{"formula": "shorted FeCAP made of (001)-oriented Pca21 Hf₀.₅Zr₀.₅O₂ and Mo(110) electrodes", "case": "abrupt-interface single-domain slab with 8 cation planes, ordered cation arrangement, -2% equibiaxial strain, film lattice imposed in plane on bcc Mo, zero of polarization at cubic fluorite", "xc": "r2SCAN+rVV10", "remark": "this method missed its lab check; includes any change in the interface's bonding", "change in the electron barrier on polarization switching (pointing away from the electrode minus toward it) [eV]": -0.08, "change in the electron barrier on polarization switching (pointing away from the electrode minus toward it, scaled to a thick film) [eV]": -0.08, "effective screening length [Å]": -0.006}
{"formula": "shorted FeCAP made of (111)-oriented Pca21 Hf₀.₅Zr₀.₅O₂ and Ru(0001) electrodes", "case": "6 cation planes thick, ordered alloy, hcp Ru strained to fit the film, abrupt single-domain model, polarization counted from cubic fluorite, with 1 O removed for each outermost cation at its top interface, at the top electrode", "xc": "PBEsol with a finer k-mesh on r2SCAN+rVV10 geometries", "remark": "the same calculation in r2SCAN+rVV10 missed its lab check; includes any change in the interface's bonding", "change in the electron barrier on polarization switching (pointing away from the electrode minus toward it) [eV]": 0.11}